Calculated properties

amorphous SiO2 with 4.1×10¹⁴ OH/cm², reaction OH* + benzotriazole → C6H4N3* + H2O, 1.45 nm² supercell, gas pressure 10 Pa | transition-state theory on optB88-vdW//r2SCAN+rVV10 (remark: r2SCAN+rVV10 missed its lab check on sticking probabilities; one patch of a glass that a learned potential made; the slab has a lower form) | Arrhenius activation energy for reaction from the adsorbed state (250 °C) 1.33 eV | lg(k/s⁻¹) for the reaction starting from the adsorbed state, 250 °C -0.1 | log10 of the reverse rate constant in s⁻¹ at 250 °C 8.6 | decadic logarithm of the reaction probability per incident molecule at 250 °C -3.9
amorphous Si3N4 with 4.3 NH2 and 4.3 NH per 100 Å² of surface, reaction N-H* + Si2H6 → N-SiH3* + SiH4, 1.16 nm² supercell, gas pressure 10 Pa | transition-state theory on HSE06-D3(BJ)//r2SCAN+rVV10 (remark: r2SCAN+rVV10 missed its lab check on sticking probabilities; a lower path may exist; its edge-sharing tetrahedra may be unusually reactive; one patch of a glass that a learned potential made; the slab has a lower form; with estimated vibrations) | Arrhenius activation energy for reaction from the adsorbed state (250 °C) 1.27 eV | lg(k/s⁻¹) for the reaction starting from the adsorbed state, 250 °C 0.5 | log10 of the reverse rate constant in s⁻¹ at 250 °C -3.7 | decadic logarithm of the reaction probability per incident molecule at 250 °C -10.2
bare Ru(0001), reaction Ru(EtCp)2 → C14H17Ru* + H* (by C-H scission; Ru(EtCp)2 = bis(ethylcyclopentadienyl)ruthenium) at a full inhibitor layer of 1-hexyne (bound by BuCCH → C6H9* + ½ H2; 6.3 per nm²), less one molecule per cell,, 1.57 nm² cell, gas at 10 Pa | transition-state theory on optB88-vdW//r2SCAN+rVV10 (remark: not checked against measurements; with estimated vibrations) | Arrhenius activation energy for reaction from the adsorbed state (250 °C) 2.54 eV | lg(k/s⁻¹) for the reaction starting from the adsorbed state, 250 °C -11.6 | log10 of the reverse rate constant in s⁻¹ at 250 °C 11.8 | decadic logarithm of the reaction probability per incident molecule at 250 °C -23.1